Simulation summary

HSE06 on r²SCAN geometries run on silicon carbide (space group P63mc), Ni_Si at a 90° Si-core Shockley partial on the (0001) basal plane, 4H polytype, Burgers vector 1/3⟨1-100⟩, line along ⟨11-20⟩, glide plane (0001), core structure: glide set, with the double-period reconstruction, one defect per 12.3 Å of line (remark: not checked against measurements) finished: transition level above the bulk valence band (-1/-2, in the bulk) = 2.28 eV
r2SCAN meta-GGA run on Si (space group Fd-3m), Rh on Si's site at the Frank partial of interstitial type, Burgers vector 1/3⟨111⟩, line along ⟨110⟩, fault plane (111), core structure: 5/7 ring, with every atom fourfold, one defect per 15.4 Å of line (remark: not checked against measurements) finished: transition level above the bulk valence band (+1/0, at the core) = 0.21 eV, transition level above the bulk valence band (+1/0, in the bulk) = 0.43 eV, transition level above the bulk valence band (0/-1, in the bulk) = 0.72 eV